DFT results

GGA-PBE predicts that the (11-20) surface plane of rhombohedral AlInMgO4 in R3m (6.6 Å film) (remark: doubtful: it includes the strain energy of another functional's geometry) has a surface energy σ of 1.13 J m-2. SCAN gives Al5Ga3As4Sb4 in Pm a theoretical band gap Eg of 0.20 eV. EAM (force field) gives the (0001) surface of hcp Ni in P63/mmc (22.1 Å film) a surface energy σ of 1.75 J m-2. Measurements on Ni (Fm-3m) find a mean surface energy of 2.28 J/m² (solid-vapor surface). MACE-MPA-0 (machine-learned potential) predicts that monoclinic ordered Zr0.25Hf0.25Ti0.5O2 in P2 has an average volume per atom of 13.2 A^3/atom. PBE+D2 predicts that rhombohedral AgAl4Ni2Ru in R-3m has a near-Fermi-level density of states (DOS, window half-width ≈ 0.4 eV) of 0.303 states/eV per atom. GGA-PBEsol gives the (11-20) surface plane of trigonal As2CoNi in P-3m1 (9.0 Å film) a near-Fermi-level density of states (DOS, window half-width ≈ 0.2 eV) of 0.616 states/eV per atom. r²SCAN gives orthorhombic Pb2SeSnTe2 in Imm2 a formation energy from the elements of -0.47 eV per atom. GGA-PBEsol predicts that the (0001) surface plane of rhombohedral Cu3InO2 in R-3m (13.0 Å film) has an E_vac − E_VBM of 4.30 eV.